Simulation summary

The point defect Ge_{N} in N₂SeZr₂ (P6₃/mmc) (1 in 16) was studied in BLYP (remark: doubtful: it includes the strain energy of another functional's geometry), where its energy of substitution equals 6.27 eV.

Within GGA-PBEsol, the neutral point defect Hᵢ in Al₄Co₂CuNi (P4/mmm) (32-atom cell) is found to have a density of states within about 0.4 eV of the Fermi energy of 0.532 states/eV per atom, a near-EF spin polarization of -2.86 %, a net spin magnetization integrated over the cell of 1.22 μ_B and a max. atomic spin moment ms of 0.220 μ_B.